{"compound": "WMoN2", "space_group": "P63/mmc", "method": "PET-OMat-S (machine-learned potential)", "Voigt–Reuss–Hill shear modulus [GPa]": 216.9, "Hill-averaged Young's modulus [GPa]": 544.1, "elastic tensor component C11 [GPa]": 635.6, "elastic tensor component C12 [GPa]": 243.2, "elastic tensor component C13 [GPa]": 206.8, "elastic tensor component C33 [GPa]": 739.2}
{"compound": "zincblende titanium monocarbide", "experiment": "TiC (Fm-3m): shear modulus 186 GPa (single crystal, 298 K, carbon-deficient, C/Ti 0.91), Poisson's ratio 0.19 (ceramic, 298 K, hot-pressed, pulse echo overlap); TiC (cubic, Fm-3m): Young's modulus 460 GPa (ceramic, approximate)", "method": "SevenNet-0 (machine-learned potential)", "Voigt–Reuss–Hill shear modulus [GPa]": 10.39, "Hill-averaged Young's modulus [GPa]": 30.52, "elastic tensor component C11 [GPa]": 192.4, "elastic tensor component C12 [GPa]": 150.9, "elastic tensor component C44 [GPa]": 6.27, "νH": 0.469}